Calculated properties

We ran DFT-LDA on SnGe2 in I41/amd (remark: doubtful: it includes the strain energy of another functional's geometry) and found that its formation energy is 0.1 eV per atom.
When NbRuSi in I4mm is calculated with TM, the volume is 14 Å³ per atom.
We ran GGA-PBEsol on V$_2$AgGa in P4/mmm and found that its resistivity at 300 K is 27 μΩ cm.
We ran HSE on theta-TaN in P-6m2 (-1.5% biaxial strain in the (10-10) plane) and found that its energy relative to the unstrained cell is 13.41 meV/atom and its mean in-plane stress, positive in tension is -13.82 GPa.
We ran PET-OMat-S+D3(BJ) (machine-learned potential) on BiSbSTeSe in Cm (+2% biaxial strain in the (100) plane) (remark: without LO-TO splitting) and found that its highest zone-center phonon frequency is 223 cm⁻¹.
When Ba2Zn2AsSbF2 in P4mm (-0.5% uniaxial strain along [100]) is calculated with GGA-PBEsol, the volume is 22 Å³ per atom.
We ran rev-vdW-DF2 on ordered Sn$_{1.5}$Ge$_{0.5}$C in Cm and found that its density of states within about 0.4 eV of the Fermi level is 0.097 states/eV per atom.
When Mg$_2$HgZn$_2$Se$_5$ in I$\bar{4}$m2 (at 1 GPa) is calculated with LDA+U, the calculated smallest direct gap is 1.051 eV.
We ran r2SCAN0 on chalcopyrite CuGaS2 in I-42d (-0.75% biaxial strain in the (001) plane) and found that its calculated band gap is 3.1 eV. In experiments on unstrained CuGaS2 (I-42d), the band gap is 2.33 eV.
When Be$_2$ZnCdSe$_4$ in Pc is calculated with MACE-MPA-0 (machine-learned potential), the transverse speed of sound in a polycrystal is 2.471 km/s and the elastic Debye temperature is 294.2 K.
We ran r²SCAN on CsBrF$_2$ in Pnnm (at 2 GPa) and found that its volume is 24 Å³ per atom.
We ran SevenNet-l3i5 (machine-learned potential) on Sc$_2$SbBi in P6$_3$/mmc and found that its lowest optical phonon at the zone centre (negative if imaginary) is 47.35 cm⁻¹.
When ruthenium (+2% uniaxial strain along [1-100], other dimensions held) is calculated with HSE, the density of states within about 0.2 eV of the Fermi level is 0.641 states/eV per atom, the mean Fermi velocity is 8.020 10⁵ m/s, the energy relative to the unstrained cell is 10.93 meV/atom and the uniaxial stress, positive in tension is 12.70 GPa.
We ran HSE06+D3 on MgMn$_2$O$_8$ in P$\bar{3}$m1 (remark: doubtful: it relaxed to a cell whose proportions differ from the given one's by over 8%) and found that its calculated band gap is 3.0 eV.
When SrTiIrIn in F$\bar{4}$3m is calculated with GGA-PBEsol (remark: doubtful), the mean electron effective mass is 1.15 electron masses.
When indium(I) selenide in P$\bar{3}$m1 is calculated with MACE-MPA-0 (machine-learned potential), the formation energy is -0.3 eV per atom.
When rock-salt zirconium nitride (-0.8% biaxial strain in the (111) plane) is calculated with AM05, the density of states within about 0.2 eV of the Fermi level is 0.320 states/eV per atom, the mean Fermi velocity is 10.36 10⁵ m/s, the energy relative to the unstrained cell is 2.014 meV/atom and the mean in-plane stress, positive in tension is -3.436 GPa.
We ran rev-vdW-DF2 on Hf$_2$CrIn in P4/mmm (+2.4% uniaxial strain along [100]) and found that its density of states within about 0.2 eV of the Fermi level is 0.714 states/eV per atom, its mean Fermi velocity is 3.131 10⁵ m/s, its energy relative to the unstrained cell is 3.895 meV/atom and its uniaxial stress, positive in tension is 2.714 GPa.
We ran r²SCAN on LaAg5F8 in I-4m2 and found that its volume is 15 Å³ per atom.
When Ni4NbV3 in I4/mmm is calculated with SevenNet-0 (machine-learned potential), the bulk modulus is 194 GPa.
When BaAg$_2$Sn$_2$ in I4/mmm is calculated with r²SCAN, the density of states within about 0.2 eV of the Fermi level is 0.351 states/eV per atom.
We ran vdW-DF3-opt2 on Ta$_2$Nb$_7$ in C2/m (+2% biaxial strain in the (100) plane) and found that its density of states within about 0.2 eV of the Fermi level is 1.456 states/eV per atom.
When LaYGaSn in Amm2 is calculated with GGA-PBEsol, the formation energy is -0.7 eV per atom.
We ran evGW0@r2SCAN on AuGaI4 in I-4 and found that its calculated smallest direct gap is 3.630 eV.
When ordered AlP$_{0.75}$Sb$_{0.25}$ in Amm2 is calculated with LC-ωPBE, the calculated band gap is 5.3 eV.
When Ge$_2$N$_2$O in Cmc2$_1$ (-2% uniaxial strain along [010]) is calculated with r²SCAN, the calculated smallest direct gap is 3.567 eV.
When ZnGaAsO in Pca2$_1$ is calculated with r2SCAN+rVV10, the volume is 16 Å³ per atom.
When ordered Sn$_{0.4}$Si$_{0.6}$ in Imm2 (at 4.5 GPa) is calculated with HISS (remark: doubtful), the calculated smallest direct gap is 0.263 eV.
When ZrTiW$_2$Si$_2$ in P4mm is calculated with r²SCAN, the lowest optical phonon at the zone centre (negative if imaginary) is 127.1 cm⁻¹.
When TaZrCN in Pmm2 is calculated with r2SCAN-L, the volume is 12 Å³ per atom.
We ran rMS-RPBEl on PtPd in Pmmn and found that its calculated band gap is 0.0 eV.
When ScTiCu$_4$GeAl in P4/mmm is calculated with DFT-LDA, the density of states within about 0.2 eV of the Fermi level is 0.362 states/eV per atom.